Simulation summary

amorphous Ge–As–S (21 at.% Ge, 39 at.% As and 40 at.% S) by HSE (remark: a learned potential made the glass) → calculated band gap excluding tail states 2.19 eV
amorphous Ge32Ga14S54 by HSE (remark: a learned potential made the glass) → calculated band gap excluding tail states 2.55 eV
amorphous Ge–As–Sb–S (32 at.% Ge, 14 at.% As, 14 at.% Sb and 40 at.% S) by HSE (remark: a learned potential made the glass) → calculated band gap excluding tail states 1.82 eV
amorphous Ge–Si–Te (18 at.% Ge, 6 at.% Si and 76 at.% Te) by HSE (remark: a learned potential made the glass) → calculated band gap excluding tail states 1.27 eV